DFT results

Formula & Space group & Case & measured & Functional & Remark & Result \\
\hline
c-boron nitride & - & B-site Na (Na_B) & - & DD-RSH-CAM & - & (-1/-2) thermodynamic transition level above the valence band edge 2.79 eV; (-1/-2) thermodynamic transition level below the conduction band edge 3.75 eV \\
beta-silicon nitride & - & Si-site Cd (Cd_Si), ground-state structure at each charge state q & - & r2SCAN & the spin is unsure; not checked against measurements & (0/-1) thermodynamic transition level above the valence band edge 0.36 eV; d(ET − EV)/dp, 0/-1 level 2 meV/GPa; pressure coefficient of EC − ε(0/-1) 12 meV/GPa \\
CH3 substituting for S in freestanding monolayer 2H-MoS2 & - & - & - & rev-vdW-DF2 & the same atoms are lower as another defect; such values missed their lab check & (+1/0) thermodynamic transition level above the valence band edge 0.95 eV; (+1/0) thermodynamic transition level below the conduction band edge 0.78 eV; ε(+1/0) − E_vac -5.21 eV; (0/-1) thermodynamic transition level above the valence band edge 1.88 eV; (0/-1) thermodynamic transition level below the conduction band edge -0.15 eV; ε(0/-1) − E_vac -4.28 eV \\
B-Ta2O5 & C2/c & interstitial Li & - & r2SCAN with HSE06 band edges + a hydrogenic model with r2SCAN's band mass & a lower state may be missing; not converged with the cell's size; the host's gap is unsure & (+1/0) thermodynamic transition level above the valence band edge 4.71 eV; (+1/0) thermodynamic transition level below the conduction band edge 0.03 eV \\
cubic diamond (carbon) & - & substitutional Li impurity (Li_C) & - & HSE06 & the host's gap may be too narrow & (-2/-3) thermodynamic transition level above the valence band edge 4.34 eV; (-2/-3) thermodynamic transition level below the conduction band edge 0.96 eV \\
Se-site Zr in free-standing 1T-ZrSe2 single layer & - & - & - & HSE06 & a shallow level, mostly set by the cell's size; depends on the cell's size; the same atoms are lower as another defect; such values missed their lab check & (+1/0) thermodynamic transition level above the valence band edge 1.04 eV; (+1/0) thermodynamic transition level below the conduction band edge 0.16 eV; ε(+1/0) − E_vac -5.13 eV \\
c-silicon & - & B interstitial defect (B_i), M_tot = 0 μ_B at q = +1, M_tot = 1 μ_B at q = 0 & Si (Fd-3m): defect level below the conduction band 0.13 eV (single crystal, for B, donor, (0/+), interstitial boron, negative-U centre, electron-irradiated, DLTS and ESR), defect level below the conduction band 0.13 eV (for B, interstitial, donor, (0/+), negative U) & DD-r2SCAN & one charge is never the lowest (negative U) & (+1/0) thermodynamic transition level above the valence band edge 0.89 eV; (+1/0) thermodynamic transition level below the conduction band edge 0.25 eV \\
fluorite calcium fluoride & - & Ca-site As (As_Ca) & - & DD-RSH-CAM & a charge may not be stable; the host's gap may be too wide & (+1/0) thermodynamic transition level above the valence band edge 8.78 eV; (+1/0) thermodynamic transition level below the conduction band edge 4.56 eV; (0/-1) thermodynamic transition level above the valence band edge 8.88 eV; (0/-1) thermodynamic transition level below the conduction band edge 4.47 eV \\
Cr on W's site beside O on Se's site in free-standing monolayer 2H-WSe2 & - & - & - & r2SCAN+rVV10 & such values missed their lab check & (0/-1) thermodynamic transition level above the valence band edge 1.21 eV; (0/-1) thermodynamic transition level below the conduction band edge 0.49 eV; ε(0/-1) − E_vac -4.13 eV; (-1/-2) thermodynamic transition level above the valence band edge 2.36 eV; (-1/-2) thermodynamic transition level below the conduction band edge -0.66 eV; ε(-1/-2) − E_vac -2.98 eV \\
rhombohedral germanium telluride & - & Ge-site Re (Re_Ge) & - & DD-RSH-CAM & spin-orbit coupling matters here, and is left out; less sure for a partly filled d or f shell; a charge may not be stable; this method missed its lab check & (+2/+1) thermodynamic transition level above the valence band edge 0.13 eV; (+2/+1) thermodynamic transition level below the conduction band edge 0.41 eV; (+1/0) thermodynamic transition level above the valence band edge 0.27 eV; (+1/0) thermodynamic transition level below the conduction band edge 0.27 eV; (0/-1) thermodynamic transition level above the valence band edge 0.46 eV; (0/-1) thermodynamic transition level below the conduction band edge 0.08 eV \\
periclase (magnesium oxide) & - & pair made of a Mg-site vacancy and a Mg-site vacancy (V_Mg–V_Mg), ground-state structure at each charge state q & - & DD-r2SCAN & the pair may not be bound; not checked against measurements & (-2/-3) thermodynamic transition level above the valence band edge 3.26 eV; d(ET − EV)/dp, -2/-3 level 23 meV/GPa; pressure coefficient of EC − ε(-2/-3) 42 meV/GPa \\
zinc-blende CdS & F-43m & interstitial C & - & HSE06 & a lower state may be missing; this method missed its lab check & (+3/+1) thermodynamic transition level above the valence band edge 0.93 eV; (+3/+1) thermodynamic transition level below the conduction band edge 1.18 eV; (+1/0) thermodynamic transition level above the valence band edge 1.51 eV; (+1/0) thermodynamic transition level below the conduction band edge 0.59 eV \\
rutile MgF2 & P42/mnm & W on Mg's site & - & r2SCAN with HSE06 band edges & spin-orbit coupling matters here, and is left out; less sure for a partly filled d or f shell; a charge may not be stable; the host's gap may be too narrow & (0/-2) thermodynamic transition level above the valence band edge 9.17 eV; (0/-2) thermodynamic transition level below the conduction band edge 0.30 eV \\
sinoite (disilicon dinitride oxide) & - & W interstitial defect (W_i) & - & G₀W₀@r2SCAN + r2SCAN relaxation energies & a lower state may be missing; spin-orbit coupling matters here, and is left out; less sure for a partly filled d or f shell; an unsure finite-size correction; the host's gap may be too narrow; not converged with the cell's size; not checked against measurements & (-2/-3) thermodynamic transition level above the valence band edge 6.21 eV \\
O interstitial in amorphous In-Ga-Zn-O (In:Ga:Zn = 5:1:6) & - & at a site where it rests at charge 0 as a peroxide ion, with O bonded to In at 2.20 Å, In at 2.28 Å, In at 2.55 Å, and O bonded to In at 2.23 Å, In at 2.28 Å, Zn at 2.40 Å & - & HSE06 & a learned potential made the glass; not checked against measurements, and a related check on crystals missed; one site in one model; includes a lasting rearrangement of the glass & (0/-2) thermodynamic transition level above the valence band edge 1.52 eV \\
tetragonal PbTiO3 & P4mm & interstitial Si & - & HSE06 & a lower state may be missing; the host's gap is unsure; this method missed its lab check & (+4/+3) thermodynamic transition level above the valence band edge 2.24 eV; (+4/+3) thermodynamic transition level below the conduction band edge 0.90 eV \\
ordered Hf0.5Zr0.5O2 & Pc, #7 & pair made of an O-site vacancy and Hf-site Al (V_O–Al_Hf), ordered alloy, ground-state structure in each charge state & - & r2SCAN & not checked against measurements & (0/-1) thermodynamic transition level above the valence band edge 3.55 eV; d(ET − EV)/dp, 0/-1 level 7 meV/GPa; pressure coefficient of EC − ε(0/-1) 6 meV/GPa \\
zinc-blende indium arsenide & F-43m, #216 & In-site Bi (Bi_In) & - & r2SCAN+rVV10 with HSE06 band edges & spin-orbit coupling matters here, and is left out; a charge may not be stable; a lower state may be missing; this method missed its lab check & (+2/+1) thermodynamic transition level above the valence band edge 0.06 eV; (+2/+1) thermodynamic transition level below the conduction band edge 0.37 eV \\
orthorhombic tantalum(V) nitride & - & Cu interstitial defect (Cu_i) & - & DD-RSH-CAM & a lower state may be missing; less sure for a partly filled d or f shell; this method missed its lab check & (+2/+1) thermodynamic transition level above the valence band edge 1.08 eV; (+2/+1) thermodynamic transition level below the conduction band edge 1.22 eV \\
α-germanium selenide & Pnma, #62 & Ru interstitial defect (Ru_i) & - & r2SCAN+rVV10 with HSE06 band edges & a lower state may be missing; less sure for a partly filled d or f shell; a charge may not be stable & (0/-1) thermodynamic transition level above the valence band edge 0.76 eV; (0/-1) thermodynamic transition level below the conduction band edge 0.59 eV; (-1/-2) thermodynamic transition level above the valence band edge 0.85 eV; (-1/-2) thermodynamic transition level below the conduction band edge 0.50 eV \\
2N_S (adjacent sites, opposite S planes) in freestanding 1L 2H-WS2 & - & - & - & rev-vdW-DF2 & such values missed their lab check & (0/-1) thermodynamic transition level above the valence band edge 1.06 eV; (0/-1) thermodynamic transition level below the conduction band edge 0.80 eV; ε(0/-1) − E_vac -4.87 eV; (-1/-2) thermodynamic transition level above the valence band edge 1.77 eV; (-1/-2) thermodynamic transition level below the conduction band edge 0.10 eV; ε(-1/-2) − E_vac -4.16 eV \\
Co_i in amorphous GeSe2 & - & most stable site in each amorphous cell, cell-averaged & - & r2SCAN & not checked against measurements; a learned potential made the glass; the guest binds to a flaw of the glass in some cells; charge or spin leaves the guest in some cells & (0/-1) thermodynamic transition level above the valence band edge 1.03 eV \\
interstitial O in amorphous In-Ga-Zn oxide (In:Ga:Zn = 1:4:1) & - & at a site where it rests at charge 0 as a peroxide ion, with O bonded to In at 2.19 Å, In at 2.19 Å, and O bonded to Ga at 1.87 Å, In at 2.27 Å & - & HSE06 (relaxed in HSE06) & a learned potential made the glass; not checked against measurements, and a related check on crystals missed; one site in one model; includes a lasting rearrangement of the glass & (0/-2) thermodynamic transition level above the valence band edge 1.48 eV \\
cubic Y2O3 & Ia-3 & interstitial Ta & - & DD-RSH-CAM & a lower state may be missing; spin-orbit coupling matters here, and is left out; less sure for a partly filled d or f shell; an unsure finite-size correction; the host's gap may be too wide; this method missed its lab check & (+5/+3) thermodynamic transition level above the valence band edge 3.93 eV; (+5/+3) thermodynamic transition level below the conduction band edge 3.15 eV \\
interstitial Hf inside the layer in free-standing monolayer 1T-HfSe2 & - & - & - & HSE06 & such values missed their lab check & (+2/+1) thermodynamic transition level above the valence band edge 0.84 eV; (+2/+1) thermodynamic transition level below the conduction band edge 0.52 eV; ε(+2/+1) − E_vac -5.30 eV \\
α-AlF3 & R-3c & interstitial Mo & - & DD-RSH-CAM & a lower state may be missing; less sure for a partly filled d or f shell; an unsure finite-size correction; the carriers may be the host's own; a charge may not be stable; the host's gap may be too wide; this method missed its lab check & (+5/+4) thermodynamic transition level above the valence band edge 2.57 eV; (+5/+4) thermodynamic transition level below the conduction band edge 12.95 eV \\
α-Ga2O3 & R-3c & B on O's site & - & G₀W₀@r2SCAN + r2SCAN relaxation energies & an unsure finite-size correction; the host's gap may be too narrow; the carriers probably lie mostly on the host's atoms; not converged with the cell's size; not checked against measurements & (+5/+3) thermodynamic transition level above the valence band edge 2.10 eV \\
4H-silicon carbide & - & Si-site Fe (Fe_Si), substitutional site 2b, coordination number 4 with C ligands, mean bond length at the site 1.89 Å & - & r2SCAN with HSE06 band edges & less sure for a partly filled d or f shell; the host's gap may be too narrow; this method missed its lab check & (+2/+1) thermodynamic transition level above the valence band edge 0.34 eV; (+2/+1) thermodynamic transition level below the conduction band edge 2.79 eV; (+1/0) thermodynamic transition level above the valence band edge 0.91 eV; (+1/0) thermodynamic transition level below the conduction band edge 2.23 eV; (0/-1) thermodynamic transition level above the valence band edge 1.43 eV; (0/-1) thermodynamic transition level below the conduction band edge 1.71 eV \\
monoclinic zirconia & - & Zr-site Sb (Sb_Zr), ground-state structure at each charge state q & - & HSE06 & not checked against measurements & (+1/-1) thermodynamic transition level above the valence band edge 3.21 eV; d(ET − EV)/dp, +1/-1 level 30 meV/GPa; pressure coefficient of EC − ε(+1/-1) -33 meV/GPa \\
ordered Sc0.125Al0.875N & Cm, #8 & O interstitial defect (O_i), chemically ordered alloy & - & G₀W₀@r2SCAN + r2SCAN relaxation energies & a lower state may be missing; the host's gap may be too narrow; not converged with the cell's size; not checked against measurements & (+1/0) thermodynamic transition level above the valence band edge 0.89 eV; (0/-2) thermodynamic transition level above the valence band edge 3.47 eV \\
freestanding buckled arsenene monolayer with one adsorbed Cl atom & - & - & - & dielectric-dependent range-separated hybrid r2SCAN & such values missed their lab check & (+1/0) thermodynamic transition level above the valence band edge 1.05 eV; (+1/0) thermodynamic transition level below the conduction band edge 2.03 eV; ε(+1/0) − E_vac -5.24 eV; (0/-1) thermodynamic transition level above the valence band edge 1.63 eV; (0/-1) thermodynamic transition level below the conduction band edge 1.46 eV; ε(0/-1) − E_vac -4.67 eV \\
complex of Mo-site vanadium and a neighboring hydrogen adatom in freestanding single-layer 2H-MoSe2 & - & - & - & r2SCAN+rVV10+SOC & the same atoms are lower as another defect; such values missed their lab check & (0/-1) thermodynamic transition level above the valence band edge 1.54 eV; (0/-1) thermodynamic transition level below the conduction band edge -0.08 eV; ε(0/-1) − E_vac -3.94 eV \\